Computed values

reaction RhCl3* → RhCl2* + Cl* on Si-terminated MnP-type RhSi(011) (axes b < a < c) precovered with 7.6 Cl per nm², A = 1.58 nm² by harmonic transition-state theory on RPBE//rev-vdW-DF2 (remark: the layer rearranges into a higher form than its reference, and a lower one may exist; an adsorbed state may be short-lived; may be too fast, as any rise to the separated fragments isn't counted; the reactant is unbound in this method, so this means little) => log10(k_1/s⁻¹), forward step, T = 200 °C 10.1, log10(k_1/s⁻¹), forward step, T = 300 °C 10.5, log10(k_1/s⁻¹), forward step, T = 400 °C 10.9
bare anatase TiO2(101), Cl atom (bonded to Ti of the surface) of reacted SiH2Cl2 (split into ClH2Si (on O and Ti) and Cl (on Ti)), coverage 0.86 per nm² by HSE06 ΔSCF on r²SCAN+rVV10 geometries (remark: its lab check passed, but had no case like this; other products may be lower) => BE(Cl 2p3/2) relative to E_vac of the surface prior to adsorption (single-line experimental calibration) 203.36 eV
bare monoclinic-phase ZrO₂ (1̄11) substrate, C atom (bonded to 2 H, C and Al; C-C 1.54 Å, C-Al 2.00 Å) of intact adsorbed AlEt3, adsorption density 0.75 nm⁻² by PBEsol ΔSCF on r²SCAN+rVV10 geometries (remark: its lab check passed, but had no case like this) => BE(C 1s) relative to E_vac of the surface prior to adsorption (single-line experimental calibration) 288.53 eV
initially unpassivated iridium (100) surface with oxygen adsorbed to an areal density of 3.4 atoms/nm², cell area 1.18 nm² by r²SCAN+rVV10 (remark: this method missed its lab check on level shifts) => E_vac − E_F 6.02 eV, work function shift with respect to the unmodified surface 0.29 eV
MoOCl₄ adsorbed on Mo(110) with a precoverage of 10.7 CO nm⁻², A = 1.12 nm² by rev-vdW-DF2 (remark: a rough estimate, and no saddle; the path's top lies elsewhere) => energy barrier for the molecule to penetrate the adlayer, relative to the gas phase 0.59 eV
reaction [Ni(C₁₀H₁₃N₂O₈)]⁻ + H₂O ⇌ [Ni(C₁₀H₁₂N₂O₈)(H₂O)]²⁻ + H⁺ in aqueous solution, ligand, in any protonation state: ethylenediaminetetraacetate by LC-ωPBE-D3(BJ)/SMD//B3LYP-D4 with no outer waters and a literature proton hydration energy (remark: the same calculation in ωB97M-V/SMD missed its lab check; the method's mean absolute error on like measurements is 4.1 log units; a species may have a lower form) => dissociation constant (pKa, 25 °C) 6.9
gas-phase abstraction Ru(dmbd)(CO)3 + F → Ru(CH3C(CH2)C(CH2)CH2)(CO)3 + HF, dmbd: 2,3-dimethylbutadiene by ωB97X-D3(BJ) => molar reaction entropy Δ_rS at T = 298 K and p = 1 bar 22.0 J/(mol K), ΔZPE_rxn -11.9 kJ mol⁻¹
a free-standing (101) film of 6 cation layers cut from tetragonal (P42/nmc) ZrO2, indexed on a 3.6 × 3.6 × 5.2 Å cell, bare, doped with 1 Zn for Zr and 1 O vacancy per 45 Å² cell, dopants in the outermost cation layer by PBEsol on r²SCAN+rVV10 geometries (remark: the same calculation in r2SCAN+rVV10 missed its lab check; the doped film is only metastable; the doped film is only metastable with the dopants in the middle; includes a rearrangement of a face with the dopants in the middle) => E_seg, energy with the dopant at the segregated site minus that with it at the film center -1.291 eV per Zn
isolated Ta adatom at a close-packed step edge of Ni(100) by RPBE (remark: the same calculation in r2SCAN+rVV10 missed its lab check on metal adatoms; one such structure, met by chance) => atomic adsorption energy with respect to the isolated atom, once incorporated into or reconstructing the surface -7.695 eV
vapor-phase ligand metathesis of CoCl₂ with Al(C₂H₅)₃ giving Co(C₂H₅)Cl and Al(C₂H₅)₂Cl by r²SCAN-D4//ωB97X-D3(BJ) (remark: not checked against measurements) => Δ_rH(298 K) -13.2 kJ mol⁻¹
amorphous As₂Se₃ network, reaction As-As + HF → As-F + H-As of one molecule with one As-As bond, d(As–As) = 2.52 Å for a single typical bond, attacked As: 2 Se, 1 As, leaving As: 2 Se, 1 As, at 93/106° to the bond by PBE0-D3(BJ) on r²SCAN+rVV10 geometries (remark: barely checked against measurements; a learned potential made the glass; probably about 0.2 eV too low, to judge by coupled cluster on molecules; the highest of 3 saddles; a higher saddle may lie on the way) => energy of the transition state with respect to the separated reactants (free molecule and glass) 1.63 eV, transition-state energy above the molecule's lowest state beside the bond 1.63 eV
Y substituting for Hf at the (011) twin boundary in monoclinic HfO₂, substituting for Hf 3.0 Å from the boundary plane, charge state -1, 1 solute per 1.13 nm² by r²SCAN (remark: not checked against measurements; no finite-size charge correction; the two grains differ in potential) => ΔE_seg from a substitutional site in bulk HfO₂ (negative = attractive) -0.54 eV